When monoclinic W2Mo2S3Se5 (No. 8) ((100) biaxial strain, ε = -1%) is calculated with optB88-vdW (remark: doubtful), the me* is 0.55 m_e.
When Pb3S2Se (P-3m1) is calculated with LAK (remark: doubtful), the me* is 0.19 m_e.
When Cd3ZnTe2Se2 (Pm) (-1.5% biaxial strain in the (001) plane) is calculated with PBEsol, the me* is 0.06 m_e.
When monoclinic Ga2PAs (No. 8) ((100) biaxial strain, ε = -3%) is calculated with LDA, the me* is 0.34 m_e.
When orthorhombic Ca2In2O5 (No. 46) ((001) biaxial strain, ε = +1%) is calculated with PBE+D3 (remark: doubtful: the differences between the cells may be largely numerical noise or rounding), the me* is 0.32 m_e.
When zinc-blende AlP (F-43m) (+1.2% uniaxial strain along [110]) is calculated with LDA (remark: doubtful: the result may have an error that comes from the set-up or the analysis), the me* is 0.33 m_e.
We ran PBEsol+U on KLaTi2O6 (Fm-3m) and found that its me* is 0.60 m_e.
We ran PBE+D3 on GaAl6SbAs6 (Imm2) and found that its me* is 0.10 m_e.
When orthorhombic PbSnO2 (No. 36) (external pressure of 4.5 GPa) is calculated with rVV10, the me* is 0.23 m_e.
We ran r2SCAN+rVV10 on rhombohedral Ga3AlP4 (No. 160) (external pressure of 1.5 GPa) and found that its me* is 0.40 m_e.
When orthorhombic In2Ga2AlN5 (No. 20) (ε = +1% along [010], all other strain components zero) is calculated with PBE, the me* is 0.10 m_e.
When tetragonal BaAl2HfO6 (No. 123) (external pressure of 20 GPa) is calculated with revTPSS, the me* is 0.48 m_e.
We ran GLLB-SC on monoclinic Ga2B3N3P2 (No. 8) and found that its me* is 0.44 m_e.
We ran PBEsol on orthorhombic Sr2HfTiO6 (No. 38) ((001) biaxial strain, ε = -1%) (remark: doubtful) and found that its me* is 2.25 m_e.
We ran PBEsol on ScYAl2O6 (P-3m1) (+1.6% biaxial strain in the (11-20) plane, other dimensions held) and found that its me* is 0.41 m_e.
We ran LDA on rhombohedral PbBi2HfO6 (No. 146) (cell parameters taken from PbBi2TiO6) (remark: doubtful) and found that its me* is 0.96 m_e.
When orthorhombic Ba2SrTi2SnO9 (No. 65) is calculated with PBE+rVV10L (remark: doubtful), the me* is 1.52 m_e.
When hexagonal GaBNP (No. 187) ((0001) biaxial strain, ε = -1%) is calculated with LDA, the me* is 0.19 m_e.
When tetragonal Sr2CaTi3O9 (No. 123) (external pressure of 4.5 GPa) is calculated with AM05, the me* is 0.51 m_e.
When In2GaAlO6 (R3) is calculated with SCAN, the me* is 0.24 m_e.
When monoclinic GeSi2O6 (No. 5) ((001) biaxial strain, ε = +2.4%) is calculated with PBEsol, the me* is 0.54 m_e.
We ran PBEsol on orthorhombic ZrSi2O6 (No. 21) and found that its me* is 0.62 m_e.
When ferroelectric LiNbO3 ((10-10) biaxial strain, ε = +1.6%) is calculated with PBEsol, the me* is 1.14 m_e.
We ran PBE on monoclinic HfO2 (P21/c) (+1% biaxial strain in the (010) plane) and found that its me* is 1.60 m_e.